| Compound | Symmetry | Case | Method | Remark | Density of electronic states g(E) within roughly 0.2 eV on either side of the Fermi level [states/eV per atom] |
|---|---|---|---|---|---|
| intermetallic La5RuSn2 | - | (010) thin film, film thickness ~12 Å, plane indexed on the ordered lattice | SG4 | - | 0.976 |
| intermetallic CaPd4In2 (100) surface | P42/mnm, No. 136 | 3.9 Å slab | HSE06 hybrid DFT | doubtful | 0.341 |
| intermetallic Hf2MoIn (110) surface | P4/mmm, No. 123 | 9.7 Å slab | DFT (PBEsol) | - | 0.979 |
| intermetallic Mg4AgGa5 (101) surface | P4/mmm, No. 123 | 8.9 Å slab | r2SCAN meta-GGA | - | 0.380 |